## K3InSb2 in P21/c, monoclinic
r2SCAN+rVV10 results
K_0: 22 GPa

## MgGa2SiN4 in Pmn21, orthorhombic
r2SCAN+rVV10 results
K_0: 196 GPa